Task: estimate the PBEsol result for orthorhombic antipolar Hf0.5Zr0.5O2 (space group No. 61, Pbca) containing germanium on 6.25% of its cation sites (polar-phase (111) in-plane lattice, ε_∥ = -2%, this phase in its lowest-energy epitaxial orientation, single quasirandom Hf15Zr15Ge2O64 supercell) (remark: not checked against measurements).
Answer: shortest axis of the pseudocubic unit cell 4.969 angstrom, intermediate pseudocubic lattice constant 5.013 angstrom and longest pseudocubic lattice parameter 5.193 angstrom

Q: What does PBEsol give for tetragonal (P42/nmc) Hf0.5Zr0.5O2 with Lu on 12.5% of the cation sites and Ta on 12.5% of the cation sites (stress-free, one quasi-random Hf12Zr12Lu4Ta4O64 cell) (remark: not checked against measurements)?
A: The shortest axis of the pseudocubic unit cell is 5.074 angstrom, the intermediate pseudocubic lattice constant is 5.086 angstrom and the longest pseudocubic lattice parameter is 5.168 angstrom.

Q: What does PBEsol give for tetragonal (P42/nmc) ZrO2 doped with 6.25 at.% Ti (cation basis) (polar-phase (001) in-plane lattice, ε_∥ = -3%, this phase in its lowest-energy epitaxial orientation, single quasirandom Zr30Ti2O64 supercell) (remark: not checked against measurements)?
A: The shortest axis of the pseudocubic unit cell is 4.879 angstrom, the intermediate pseudocubic lattice constant is 5.091 angstrom and the longest pseudocubic lattice parameter is 5.246 angstrom.

Task: estimate the r²SCAN+rVV10 result for non-polar orthorhombic (Pbcn) HfO2 with In on 3.12% of the cation sites and Ta on 3.12% of the cation sites (stress-free, one quasi-random Hf30InTaO64 cell) (remark: not checked against measurements).
Answer: shortest axis of the pseudocubic unit cell 4.896 angstrom, intermediate pseudocubic lattice constant 5.204 angstrom and longest pseudocubic lattice parameter 5.717 angstrom

Q: What does r2SCAN give for Hf0.5Zr0.5O2 in the monoclinic P21/c structure, Ge content 3.12% of cation sites, uncompensated oxygen-vacancy content 3.12% of oxygen sites (fully relaxed, single Zr16Hf15GeO62 SQS) (remark: not checked against measurements)?
A: The shortest axis of the pseudocubic unit cell is 5.136 angstrom, the intermediate pseudocubic lattice constant is 5.190 angstrom and the longest pseudocubic lattice parameter is 5.329 angstrom.

Q: What does HSE06 give for tetragonal (P42/nmc) HfO2 doped with 6.25 at.% Ti (cation basis) (fully relaxed, single Hf30Ti2O64 SQS) (remark: not checked against measurements; the tetragonal cell is distorted, and is tetragonal only on average)?
A: The shortest axis of the pseudocubic unit cell is 5.057 angstrom, the intermediate pseudocubic lattice constant is 5.059 angstrom and the longest pseudocubic lattice parameter is 5.202 angstrom.

Q: What does r²SCAN+rVV10 give for cadmium-doped tetragonal Hf0.5Zr0.5O2 (space group P42/nmc) with Cd on 6.25% of its cation sites and compensating vacancies on 3.12% of its O sites (fully relaxed, single Hf15Zr15Cd2O62 SQS) (remark: not checked against measurements; the tetragonal cell is distorted, and is tetragonal only on average)?
A: The shortest axis of the pseudocubic unit cell is 5.100 angstrom, the intermediate pseudocubic lattice constant is 5.101 angstrom and the longest pseudocubic lattice parameter is 5.150 angstrom.

Task: estimate the r²SCAN+rVV10 result for monoclinic Hf0.5Zr0.5O2 (P21/c) alloyed with Ce at 9.38% of the metal sites (fully relaxed, single Zr15Hf14Ce3O64 SQS).
Answer: shortest axis of the pseudocubic unit cell 5.156 angstrom, intermediate pseudocubic lattice constant 5.237 angstrom and longest pseudocubic lattice parameter 5.316 angstrom

Q: What does r²SCAN+rVV10 give for Ca-doped antipolar orthorhombic Pbca HfO2 with 3.12% Ca on the cation sites and 1.56% charge-compensating O vacancies on the O sites (polar-phase (111) in-plane lattice, ε_∥ = -3%, this phase in its lowest-energy epitaxial orientation, single quasirandom Hf31CaO63 supercell) (remark: not checked against measurements)?
A: The shortest axis of the pseudocubic unit cell is 4.948 angstrom, the intermediate pseudocubic lattice constant is 5.020 angstrom and the longest pseudocubic lattice parameter is 5.168 angstrom.

Q: What does r2SCAN give for ZrO2 with the monoclinic P21/c structure and dual cation substitution by La (12.5%) and Ta (12.5%) (fully relaxed, single Zr24La4Ta4O64 SQS) (remark: not checked against measurements)?
A: The shortest axis of the pseudocubic unit cell is 5.199 angstrom, the intermediate pseudocubic lattice constant is 5.295 angstrom and the longest pseudocubic lattice parameter is 5.355 angstrom.

Task: estimate the LDA result for magnesium-doped tetragonal ZrO2 (space group P42/nmc) with Mg on 3.12% of its cation sites and compensating vacancies on 1.56% of its O sites (polar-phase (001) in-plane lattice, ε_∥ = 0%, this phase in its lowest-energy epitaxial orientation, single quasirandom Zr31MgO63 supercell) (remark: not checked against measurements).
Answer: shortest axis of the pseudocubic unit cell 5.014 angstrom, intermediate pseudocubic lattice constant 5.019 angstrom and longest pseudocubic lattice parameter 5.203 angstrom

Q: What does PBEsol give for Al-doped antipolar orthorhombic Pbca ZrO2 with 6.25% Al on the cation sites and 1.56% charge-compensating O vacancies on the O sites (polar-phase (001) in-plane lattice, ε_∥ = -3%, this phase in its lowest-energy epitaxial orientation, single quasirandom Zr30Al2O63 supercell) (remark: not checked against measurements)?
A: The shortest axis of the pseudocubic unit cell is 4.882 angstrom, the intermediate pseudocubic lattice constant is 5.083 angstrom and the longest pseudocubic lattice parameter is 5.267 angstrom.

Q: What does PBEsol give for La-doped monoclinic Hf0.5Zr0.5O2 (P21/c) with La on 6.25% of cation sites and charge-compensating vacancies on 1.56% of O sites (polar-phase (111) in-plane lattice, ε_∥ = +3%, this phase in its lowest-energy epitaxial orientation, single quasirandom Hf15Zr15La2O63 supercell) (remark: not checked against measurements)?
A: The shortest axis of the pseudocubic unit cell is 5.008 angstrom, the intermediate pseudocubic lattice constant is 5.171 angstrom and the longest pseudocubic lattice parameter is 5.359 angstrom.

Q: What does LDA give for Yb-doped monoclinic ZrO2 (P21/c) with Yb on 12.5% of cation sites and charge-compensating vacancies on 3.12% of O sites (fully relaxed, single Zr28Yb4O62 SQS) (remark: not checked against measurements)?
A: The shortest axis of the pseudocubic unit cell is 5.125 angstrom, the intermediate pseudocubic lattice constant is 5.193 angstrom and the longest pseudocubic lattice parameter is 5.250 angstrom.

Task: estimate the LDA result for antipolar HfO2 (orthorhombic, Pbca, No. 61) with cation-site occupancies of 6.25% La and 6.25% Y and a compensating O-site vacancy fraction of 3.12% (fully relaxed, single Hf28La2Y2O62 SQS) (remark: not checked against measurements).
Answer: shortest axis of the pseudocubic unit cell 5.004 angstrom, intermediate pseudocubic lattice constant 5.079 angstrom and longest pseudocubic lattice parameter 5.216 angstrom

Task: estimate the PBEsol result for monoclinic (P21/c) HfO2 with N on 3.12% of the anion sites and F on 3.12% of the anion sites (no external stress, supercell composition Hf32O60N2F2) (remark: not checked against measurements).
Answer: shortest axis of the pseudocubic unit cell 5.112 angstrom, intermediate pseudocubic lattice constant 5.174 angstrom and longest pseudocubic lattice parameter 5.281 angstrom

Q: What does LDA give for t-Hf0.5Zr0.5O2 (space group P42/nmc) with 6.25% Sc on cation sites, 1.56% compensating V_O and 1.56% uncompensated V_O, each per O site (fully relaxed, single Hf15Zr15Sc2O62 SQS) (remark: not checked against measurements)?
A: The shortest axis of the pseudocubic unit cell is 5.012 angstrom, the intermediate pseudocubic lattice constant is 5.015 angstrom and the longest pseudocubic lattice parameter is 5.084 angstrom.

Q: What does r²SCAN+rVV10 give for polar orthorhombic (Pca21) HfO2 with Ce on 6.25% of the cation sites (polar-phase (001) in-plane lattice, ε_∥ = -2%, this phase in its lowest-energy epitaxial orientation, single quasirandom Hf30Ce2O64 supercell) (remark: not checked against measurements)?
A: The shortest axis of the pseudocubic unit cell is 4.945 angstrom, the intermediate pseudocubic lattice constant is 5.147 angstrom and the longest pseudocubic lattice parameter is 5.271 angstrom.

Q: What does PBEsol give for Zn-doped monoclinic Hf0.5Zr0.5O2 (P21/c) with Zn on 3.12% of cation sites and charge-compensating vacancies on 1.56% of O sites (polar-phase (001) in-plane lattice, ε_∥ = -2%, this phase in its lowest-energy epitaxial orientation, single quasirandom Zr16Hf15ZnO63 supercell) (remark: not checked against measurements)?
A: The shortest axis of the pseudocubic unit cell is 4.932 angstrom, the intermediate pseudocubic lattice constant is 5.131 angstrom and the longest pseudocubic lattice parameter is 5.366 angstrom.

Task: estimate the r2SCAN result for yttrium-doped tetragonal HfO2 (space group P42/nmc) with Y on 6.25% of its cation sites and compensating vacancies on 1.56% of its O sites (polar-phase (111) in-plane lattice, ε_∥ = -2%, this phase in its lowest-energy epitaxial orientation, single quasirandom Hf30Y2O63 supercell) (remark: not checked against measurements; the tetragonal cell is distorted, and is tetragonal only on average).
Answer: shortest axis of the pseudocubic unit cell 5.082 angstrom, intermediate pseudocubic lattice constant 5.104 angstrom and longest pseudocubic lattice parameter 5.239 angstrom

Task: estimate the PBEsol result for Zr-doped monoclinic (P21/c) HfO2 with 50% of the cation sites substituted, the dopants filling adjacent cation planes in turn, normal to the polar phase's c axis (no external stress, supercell composition Hf16Zr16O64).
Answer: shortest axis of the pseudocubic unit cell 5.112 angstrom, intermediate pseudocubic lattice constant 5.194 angstrom and longest pseudocubic lattice parameter 5.283 angstrom

Task: estimate the HSE06 result for cadmium-doped tetragonal Hf0.5Zr0.5O2 (space group P42/nmc) with Cd on 3.12% of its cation sites and compensating vacancies on 1.56% of its O sites (fully relaxed, single Zr16Hf15CdO63 SQS) (remark: not checked against measurements).
Answer: shortest axis of the pseudocubic unit cell 5.077 angstrom, intermediate pseudocubic lattice constant 5.078 angstrom and longest pseudocubic lattice parameter 5.191 angstrom

Q: What does r²SCAN+rVV10 give for tetragonal (P42/nmc) Hf0.5Zr0.5O2 with Ce on 6.25% of the cation sites (clamped to the polar phase's (111) plane at 0% biaxial strain, in its own lowest orientation, one quasi-random Hf15Zr15Ce2O64 cell) (remark: not checked against measurements)?
A: The shortest axis of the pseudocubic unit cell is 5.085 angstrom, the intermediate pseudocubic lattice constant is 5.091 angstrom and the longest pseudocubic lattice parameter is 5.216 angstrom.

Q: What does r²SCAN+rVV10 give for polar orthorhombic (Pca21) Hf0.5Zr0.5O2 with Si on 6.25% of the cation sites (polar-phase (001) in-plane lattice, ε_∥ = +2%, this phase in its lowest-energy epitaxial orientation, single quasirandom Hf15Zr15Si2O64 supercell) (remark: not checked against measurements)?
A: The shortest axis of the pseudocubic unit cell is 4.973 angstrom, the intermediate pseudocubic lattice constant is 5.123 angstrom and the longest pseudocubic lattice parameter is 5.400 angstrom.

Q: What does r2SCAN give for tetragonal (P42/nmc) HfO2 with Gd on 6.25% of the cation sites, Ti on 3.12% of the cation sites and compensating vacancies on 1.56% of the O sites (stress-free, one quasi-random Hf29Gd2TiO63 cell) (remark: not checked against measurements)?
A: The shortest axis of the pseudocubic unit cell is 5.089 angstrom, the intermediate pseudocubic lattice constant is 5.093 angstrom and the longest pseudocubic lattice parameter is 5.187 angstrom.

Q: What does r2SCAN give for antipolar orthorhombic (Pbca) HfO2 with Y on 12.5% of the cation sites and compensating vacancies on 3.12% of the O sites, with the dopants filling adjacent cation planes in turn, normal to the polar phase's a axis (no external stress, supercell composition Hf28Y4O62)?
A: The shortest axis of the pseudocubic unit cell is 5.067 angstrom, the intermediate pseudocubic lattice constant is 5.107 angstrom and the longest pseudocubic lattice parameter is 5.245 angstrom.

Q: What does r²SCAN+rVV10 give for monoclinic ZrO2 (P21/c) alloyed with Ti at 12.5% of the metal sites (fully relaxed, single Zr28Ti4O64 SQS) (remark: not checked against measurements)?
A: The shortest axis of the pseudocubic unit cell is 5.087 angstrom, the intermediate pseudocubic lattice constant is 5.191 angstrom and the longest pseudocubic lattice parameter is 5.268 angstrom.

Task: estimate the LDA result for tetragonal (P42/nmc) ZrO2 with Al on 18.8% of the cation sites and compensating vacancies on 4.69% of the O sites (stress-free, one quasi-random Zr26Al6O61 cell) (remark: not checked against measurements; the tetragonal cell is distorted, and is tetragonal only on average).
Answer: shortest axis of the pseudocubic unit cell 4.968 angstrom, intermediate pseudocubic lattice constant 5.017 angstrom and longest pseudocubic lattice parameter 5.100 angstrom

Task: estimate the LDA result for the antipolar Pbca phase of ZrO2 (epitaxially strained to the (111) plane of the polar phase at -1% biaxial strain, in its own lowest-energy orientation) (remark: not checked against measurements).
Answer: shortest axis of the pseudocubic unit cell 4.978 angstrom, intermediate pseudocubic lattice constant 5.013 angstrom and longest pseudocubic lattice parameter 5.192 angstrom

Q: What does HSE06 give for Gd-doped monoclinic ZrO2 (P21/c) with Gd on 6.25% of cation sites and charge-compensating vacancies on 1.56% of O sites (fully relaxed, single Zr30Gd2O63 SQS) (remark: not checked against measurements)?
A: The shortest axis of the pseudocubic unit cell is 5.187 angstrom, the intermediate pseudocubic lattice constant is 5.209 angstrom and the longest pseudocubic lattice parameter is 5.350 angstrom.

Task: estimate the r²SCAN+rVV10 result for monoclinic (P21/c) ZrO2 with Al on 6.25% of the cation sites, Sc on 6.25% of the cation sites and compensating vacancies on 3.12% of the O sites (stress-free, one quasi-random Zr28Al2Sc2O62 cell) (remark: not checked against measurements).
Answer: shortest axis of the pseudocubic unit cell 5.137 angstrom, intermediate pseudocubic lattice constant 5.177 angstrom and longest pseudocubic lattice parameter 5.273 angstrom

Task: estimate the PBEsol result for Sc-doped antipolar orthorhombic Pbca Hf0.5Zr0.5O2 with 6.25% Sc on the cation sites and 1.56% charge-compensating O vacancies on the O sites (polar-phase (111) in-plane lattice, ε_∥ = +3%, this phase in its lowest-energy epitaxial orientation, single quasirandom Hf15Zr15Sc2O63 supercell) (remark: not checked against measurements).
Answer: shortest axis of the pseudocubic unit cell 5.080 angstrom, intermediate pseudocubic lattice constant 5.132 angstrom and longest pseudocubic lattice parameter 5.280 angstrom